Computed values

formula	symmetry	method	density of states within about 0.2 eV of the Fermi energy [states/eV per atom]	spin polarization around the Fermi energy [%]	maximum spin magnetic moment on a single atom [μB]
Ge2 Ti1 Y2	P4/mbm	DFT-PBE	0.827	33.61	0.875